Calculated properties

- AgCuAl2 (Pmm2, no. 25), constrained to the AgCuZn2 lattice: r²SCAN average nearest-neighbour interatomic distance 2.630 angstrom, mean Al-site bond distance (CN = 12) 2.717 angstrom
- CrNi2 (Cmcm, no. 63), constrained to the WNi2 lattice: r²SCAN average nearest-neighbour interatomic distance 2.553 angstrom, mean Cr-site bond distance (CN = 12) 2.580 angstrom
- MgTe (F-43m, no. 216), [001], [110] shear strain component = +2.25%: r²SCAN average nearest-neighbour interatomic distance 2.792 angstrom, shortest Te–X distance (X in the first shell) 2.792 angstrom, longest center-to-vertex distance in the Te coordination polyhedron 2.808 angstrom
- MoGaAs (P4/nmm, no. 129), constrained to the TaGaAs lattice: r²SCAN average nearest-neighbour interatomic distance 2.631 angstrom, mean Mo-site bond distance (CN = 9) 2.743 angstrom
- Au2AgPd2Sn (P-4m2, no. 115), constrained to the Au2AgIn2Sn lattice: r²SCAN average nearest-neighbour interatomic distance 2.823 angstrom, mean Pd-site bond distance (CN = 10) 3.087 angstrom
- Ba2Bi2O2Te3 (C2/m, no. 12), constrained to the Ba2Bi2O2Se3 lattice: r²SCAN average nearest-neighbour interatomic distance 2.509 angstrom, mean distance between the Te site and its first-shell neighbors 3.242 angstrom
- Mg3Zn2STe4 (Cm), on the lattice of Cd3Zn2STe4: r²SCAN average nearest-neighbour interatomic distance 2.612 angstrom, mean Mg-site bond distance (CN = 4) 2.742 angstrom
- BaS (R3m, no. 160), constrained to the SrS lattice: r²SCAN average nearest-neighbour interatomic distance 3.026 angstrom, mean Ba-site bond distance (CN = 6) 3.033 angstrom
- CoPtSi (F-43m, no. 216), constrained to the IrPtSi lattice: r²SCAN average nearest-neighbour interatomic distance 2.444 angstrom, mean Co-site bond distance (CN = 4) 2.444 angstrom
- Ta2NbSnS8 (Pmm2, no. 25), constrained to the Ta2NbVS8 lattice: r2SCAN+D3(BJ) average nearest-neighbour interatomic distance 2.454 angstrom, mean Sn-site bond distance (CN = 6) 2.550 angstrom
- ZrGeO4 (I4_1/amd, no. 141), +1% biaxial (001) strain at constant perpendicular cell length: r²SCAN average nearest-neighbour interatomic distance 1.818 angstrom, shortest Ge–X distance (X in the first shell) 1.750 angstrom, longest center-to-vertex distance in the Ge coordination polyhedron 1.750 angstrom
- MoSiGe (P3_212, no. 153), +1.5% biaxial (0001) strain at constant perpendicular cell length: HSE average nearest-neighbour interatomic distance 2.601 angstrom, shortest Si–X distance (X in the first shell) 2.600 angstrom, longest center-to-vertex distance in the Si coordination polyhedron 2.751 angstrom
- Au3AgZn4 (R-3m, no. 166), [0001], [11-20] shear strain component = +1.12%: r²SCAN average nearest-neighbour interatomic distance 2.690 angstrom, shortest Zn–X distance (X in the first shell) 2.677 angstrom, longest center-to-vertex distance in the Zn coordination polyhedron 3.163 angstrom
- In3AlAs2Sb2 (Cmm2, no. 35), under uniaxial strain of +1% in the [010] direction, other dimensions fixed: HSE average nearest-neighbour interatomic distance 2.623 angstrom, shortest As–X distance (X in the first shell) 2.523 angstrom, longest center-to-vertex distance in the As coordination polyhedron 2.688 angstrom
- B3N2As (C222, no. 21), constrained to the B3N2P lattice: r²SCAN average nearest-neighbour interatomic distance 1.667 angstrom, mean As-site bond distance (CN = 4) 1.896 angstrom
- Hf3Si5C8 (P3m1, no. 156), constrained to the Ti3Si5C8 lattice: r²SCAN average nearest-neighbour interatomic distance 1.880 angstrom, mean Hf-site bond distance (CN = 4) 2.057 angstrom
- Ca2RuIrGaSi (Pmm2, no. 25), [010], [100] shear strain component = +2.25%: r²SCAN average nearest-neighbour interatomic distance 2.621 angstrom, shortest Ca–X distance (X in the first shell) 2.986 angstrom, longest center-to-vertex distance in the Ca coordination polyhedron 3.538 angstrom
- BaTiS3 (C2/m), on the lattice of BaHfS3: r²SCAN average nearest-neighbour interatomic distance 2.609 angstrom, mean Ti-site bond distance (CN = 6) 2.471 angstrom
- LiYSe2 (P4/mmm, no. 123), constrained to the LiYS2 lattice: r²SCAN average nearest-neighbour interatomic distance 2.649 angstrom, mean Se-site bond distance (CN = 6) 2.726 angstrom
- CdMg4O5 (I-4m2, no. 119), [001], [100] shear strain component = +4.5%: r²SCAN average nearest-neighbour interatomic distance 1.994 angstrom, shortest Mg–X distance (X in the first shell) 1.969 angstrom, longest center-to-vertex distance in the Mg coordination polyhedron 1.994 angstrom
- Sr4La2AlInO2 (I4/mmm), on the lattice of Ca4La2AlInO2: r²SCAN average nearest-neighbour interatomic distance 2.651 angstrom, mean Sr-site bond distance (CN = 2) 2.428 angstrom
- RbHBrI (Pm, no. 6), constrained to the CsHBrI lattice: r²SCAN average nearest-neighbour interatomic distance 2.213 angstrom, mean Rb-site bond distance (CN = 10) 3.830 angstrom
- VCr (Pm-3m, no. 221), constrained to the VMo lattice: r²SCAN average nearest-neighbour interatomic distance 2.650 angstrom, mean Cr-site bond distance (CN = 8) 2.650 angstrom
- CoAuAg2 (R3m, no. 160), constrained to the PtAuAg2 lattice: GGA-PBEsol average nearest-neighbour interatomic distance 2.747 angstrom, mean Co-site bond distance (CN = 12) 2.771 angstrom
- K2CuCl (Cmcm, no. 63), constrained to the K2CuBr lattice: r²SCAN (remark: doubtful: a control may not isolate what it is meant to, or may not be quite as described) average nearest-neighbour interatomic distance 2.979 angstrom, mean Cl-site bond distance (CN = 6) 3.255 angstrom
- RbSrCO3F (P-6m2, no. 187), +2% biaxial (10-10) strain at constant perpendicular cell length: r²SCAN average nearest-neighbour interatomic distance 1.865 angstrom, shortest F–X distance (X in the first shell) 2.445 angstrom, longest center-to-vertex distance in the F coordination polyhedron 2.445 angstrom
- LuScTa2O8 (C2, no. 5), constrained to the YLuTa2O8 lattice: r²SCAN average nearest-neighbour interatomic distance 1.962 angstrom, mean Sc-site bond distance (CN = 8) 2.315 angstrom
- LiSr4B3N6 (Im-3m, no. 229), constrained to the LiCa4B3N6 lattice: HSE average nearest-neighbour interatomic distance 1.737 angstrom, mean Sr-site bond distance (CN = 6) 2.551 angstrom
- ScGaWO6 (P-31c, no. 163), constrained to the ScInWO6 lattice: HSE average nearest-neighbour interatomic distance 1.978 angstrom, mean Ga-site bond distance (CN = 6) 2.131 angstrom
- LiCu3 (Pm-3m, no. 221), [110], [001] shear strain component = +1.2%: r²SCAN average nearest-neighbour interatomic distance 2.525 angstrom, shortest Cu–X distance (X in the first shell) 2.525 angstrom, longest center-to-vertex distance in the Cu coordination polyhedron 2.546 angstrom
- Tl2O2ClI (Pmm2, no. 25), +3.6% biaxial (001) strain at constant perpendicular cell length: r2SCAN+D3(BJ) average nearest-neighbour interatomic distance 2.448 angstrom, shortest O–X distance (X in the first shell) 2.257 angstrom, longest center-to-vertex distance in the O coordination polyhedron 2.397 angstrom
- AuCu2VSe4 (P-42m, no. 111), constrained to the AgCu2VSe4 lattice: r²SCAN average nearest-neighbour interatomic distance 2.401 angstrom, mean Au-site bond distance (CN = 4) 2.600 angstrom